Ir4GeSi [P4/mmm] / MACE-MPA-0 (machine-learned potential) / formation energy: -0.3 eV per atom
Ti3Rh5 [P4/mmm] / SevenNet-l3i5 (machine-learned potential) (remark: doubtful: it relaxed to a cell whose proportions differ from the given one's by over 8%) / formation energy: -0.7 eV per atom
GaHgSe [P-6m2] / LDA / formation energy: -0.2 eV per atom
Rb2ZrBr6 [I4/m] / r2SCAN / formation energy: -2.0 eV per atom
ordered Cd0.2Hg0.8S0.4Se0.6 [R3m] / PET-OMAD-S (machine-learned potential) / formation energy: -0.3 eV per atom
HfSH2 [R-3m] / HSE06+D3(BJ) / formation energy: -1.0 eV per atom
MoW3Ir2Ni2 [Fmm2] / LDA (remark: doubtful: it includes the strain energy of another functional's geometry) / formation energy: -0.1 eV per atom
AgCuHfSe3 [Cmcm] / PBEsol / formation energy: -0.7 eV per atom